Calculated properties

formula, space group, case, method, Seebeck coefficient at 300 K and a carrier concentration of 1e+18 cm⁻³ [μV/K], Seebeck coefficient at 300 K and a carrier concentration of 1e+19 cm⁻³ [μV/K], Seebeck coefficient at 300 K and a carrier concentration of 1e+20 cm⁻³ [μV/K], Seebeck coefficient at 300 K and a carrier concentration of 1e+21 cm⁻³ [μV/K]
PrAlH6, R-3m, electrons, r2SCAN with spin–orbit coupling, -392, -215, -125, -44